{"formula": "In3AsSb2", "sg": "Imm2", "xc": "DFT-HSE06", "computed band gap [eV]": 0.18}
{"formula": "Sc2Se3", "sg": "Fddd", "xc": "DFT-HSE06", "computed band gap [eV]": 1.29, "experiment": "band gap = 2.13 eV"}
{"formula": "chalcopyrite ZnSiP2", "sg": "I-42d", "case": "at 5 GPa", "xc": "PBE0", "computed band gap [eV]": 2.54, "experiment": "ZnSiP2 (chalcopyrite, I-42d) at ambient pressure: band gap = 2.07 eV (298 K, pseudodirect, possibly indirect)"}
{"formula": "NbGaPb₂O₆", "sg": "P4/mmm", "xc": "DFT-HSE06", "computed band gap [eV]": 2.20}
{"formula": "AgScSrTe₃", "sg": "Cmcm", "xc": "GW (G0W0 from HSE06)", "computed band gap [eV]": 1.52}
{"formula": "BeRbP", "sg": "P6₃/mmc", "xc": "LMBJ", "computed band gap [eV]": 1.97}
{"formula": "W₂SiC", "sg": "Imm2", "xc": "AM05", "computed band gap [eV]": 0.00}
{"formula": "In₂SnTe₄", "sg": "R-3m", "xc": "DFT-HSE06", "computed band gap [eV]": 0.00}
{"formula": "Al₂SrH₂", "sg": "P-3m1", "xc": "DFT-HSE06", "computed band gap [eV]": 0.00}
{"formula": "Ag2PtCu2Al3", "sg": "Cmm2", "case": "on the lattice of Ir2PtCu2Al3", "xc": "DFT-HSE06", "computed band gap [eV]": 0.00}
{"formula": "AlNb", "sg": "P2₁/m", "case": "on the lattice of VAl", "xc": "DFT-HSE06", "computed band gap [eV]": 0.00}
{"formula": "NiK₄Sb₂S₈", "sg": "P-1", "xc": "evGW@r2SCAN", "computed band gap [eV]": 3.64}
{"formula": "WTaTi₂N₂", "sg": "P4mm", "xc": "DFT-HSE06", "computed band gap [eV]": 0.00}
{"formula": "ZrV4W", "sg": "F-43m", "xc": "OFR2", "computed band gap [eV]": 0.00}
{"formula": "NiMg₂", "sg": "I4/mcm", "xc": "DFT-r2SCAN", "computed band gap [eV]": 0.00}
{"formula": "SnInCuTe₃Se", "sg": "P1", "xc": "r2SCAN+SOC", "computed band gap [eV]": 0.40}
{"formula": "AgBC₄N₄", "sg": "P-43m", "xc": "DSH", "computed band gap [eV]": 8.99}
{"formula": "BSe", "sg": "R-3m", "case": "+1.6% biaxial strain in the (0001) plane", "xc": "DD-r2SCANH", "computed band gap [eV]": 2.69}
{"formula": "BiSc₃SeTe₅", "sg": "Cm", "case": "-1% biaxial strain in the (100) plane", "xc": "M05-2X", "computed band gap [eV]": 3.43}
{"formula": "Zn₆S₅Te", "sg": "Cm", "xc": "DFT-HSE06", "computed band gap [eV]": 1.81}
{"formula": "Au₂ScMg", "sg": "P6₃/mmc", "xc": "HSE12", "computed band gap [eV]": 0.00}
{"formula": "Ga₂AlCo₉", "sg": "Immm", "xc": "DFT-r2SCAN", "computed band gap [eV]": 0.00}
{"formula": "NbZn2Ga", "sg": "P4/mmm", "xc": "optB88-vdW", "computed band gap [eV]": 0.00}
{"formula": "ordered CdS₀.₂₅Se₀.₇₅", "sg": "Pm", "case": "+0.8% biaxial strain in the (001) plane", "xc": "DFT-HSE06", "computed band gap [eV]": 1.59}
{"formula": "Sn₂ZrSiO₈", "sg": "Cmm2", "xc": "DD-PBE0", "computed band gap [eV]": 4.27}
{"formula": "ZrNiCuAl", "sg": "F-43m", "case": "+0.75% biaxial strain in the (001) plane", "xc": "TPSS", "computed band gap [eV]": 0.00}
{"formula": "Ca₅SrO₆", "sg": "C2/m", "case": "-1.5% biaxial strain in the (001) plane, other dimensions held", "xc": "GW (G0W0 from PBEsol)", "computed band gap [eV]": 5.65}
{"formula": "AlGaV₄N₂", "sg": "P-6m2", "xc": "PBEsol+DMFT", "computed band gap [eV]": 0.00}
{"formula": "Ge₄RuP₄", "sg": "P1", "case": "+1.5% biaxial strain in the (001) plane", "xc": "DFT-HSE06", "computed band gap [eV]": 1.87}
{"formula": "Zr4V3CrGe4", "sg": "C2/m", "case": "at 5 GPa", "xc": "r2SCAN+rVV10", "computed band gap [eV]": 0.00}
{"formula": "ordered Cd₀.₄Hg₀.₆Se", "sg": "R3m", "xc": "DFT-HSE06", "computed band gap [eV]": 0.35}
{"formula": "Mg2CdZnTe4", "sg": "Pmm2", "xc": "DFT-HSE06", "computed band gap [eV]": 2.38}